Calculated properties

With r2SCAN+rVV10, we obtain for manganese niobium telluride (MnNbTe5) [Cmcm] a mean Bader charge (Mn) of 0.79 e, a mean Bader charge (Nb) of 1.30 e and a mean Bader charge (Te) of -0.42 e.

With r2SCAN+rVV10, we obtain for Sr4SiAt4 [C2/m] a mean Bader charge (Sr) of 1.42 e, a mean Bader charge (Si) of -2.42 e and a mean Bader charge (At) of -0.81 e.

With DFT-r2SCAN, we obtain for La4Al3Sn [Pmm2] a mean Bader charge (La) of 1.23 e, a mean Bader charge (Al) of -1.00 e and a mean Bader charge (Sn) of -1.91 e.

With r2SCAN+rVV10, we obtain for ordered W0.75Mo0.25Se2 [P-6m2] a mean Bader charge (W) of 1.17 e, a mean Bader charge (Mo) of 1.06 e and a mean Bader charge (Se) of -0.57 e.

Calculations on Y6MnGe2S14 [P3] with DFT-r2SCAN yield a mean Bader charge (Y) of 2.05 e, a mean Bader charge (Mn) of 1.22 e, a mean Bader charge (Ge) of 1.44 e and a mean Bader charge (S) of -1.17 e.

With DFT-r2SCAN, we obtain for mercury gold fluoride (HgAu2F8) [P4/mcc] a mean Bader charge (Hg) of 1.44 e, a mean Bader charge (Au) of 1.57 e and a mean Bader charge (F) of -0.57 e.

Calculations on Ba6Ni5O15 [R32] with r2SCAN+U yield a mean Bader charge (Ba) of 1.60 e, a mean Bader charge (Ni) of 1.44 e and a mean Bader charge (O) of -1.12 e.

Calculations on yttrium platinum oxide (YPt2O6) [P-31m] with DFT-r2SCAN yield a mean Bader charge (Y) of 2.33 e, a mean Bader charge (Pt) of 1.75 e and a mean Bader charge (O) of -0.97 e.

With DFT-r2SCAN, we obtain for barium copper phosphide (Ba3Cu2P4) [C2/m] a mean Bader charge (Ba) of 1.21 e, a mean Bader charge (Cu) of -0.02 e and a mean Bader charge (P) of -0.90 e.

With r2SCAN+rVV10, we obtain for C18H16N2O4 [P-1] a mean Bader charge (C) of 0.29 e, a mean Bader charge (H) of 0.16 e, a mean Bader charge (O) of -1.25 e and a mean Bader charge (N) of -1.34 e.

With DFT-r2SCAN, we obtain for magnesium hafnium ruthenium boride (MgHf2Ru5B2) [P4/mbm] a mean Bader charge (Mg) of 1.56 e, a mean Bader charge (Hf) of 1.72 e, a mean Bader charge (Ru) of -0.87 e and a mean Bader charge (B) of -0.33 e.

With DFT-r2SCAN, we obtain for L21 AlTaNi2 a mean Bader charge (Ni) of -1.35 e, a mean Bader charge (Ta) of 1.14 e and a mean Bader charge (Al) of 1.56 e.